Computed values

Crystal & Space group & Case & Theory & Remark & Isotropic ¹⁷O hyperfine constant A_iso [MHz] & Anisotropic ¹⁷O hyperfine coupling constant b (A∥ = a + 2b) [MHz] & e²qQ/h for ¹⁷O [MHz] & Atomic spin population (Voronoi partitioning) [electrons] \\
\hline
monoclinic ZrO2 & P21/c & Ge on Zr's site next to Hf on Zr's site, charge -1, spin 1/2, about C1 symmetry, nucleus: O with 3 Zr at 2.09 to 2.17 Å, 2.58 Å from the atom with the most spin & DD-PBE0 on HSE06 geometries & this charge is never the stable one & -55.0 & -9.10 & 0.48 & 0.070 \\